Computed values

compound; symmetry; theory; energy of formation [eV per atom]
TiHfCN; P4/mmm; PET-OMat-S (machine-learned potential); -1.39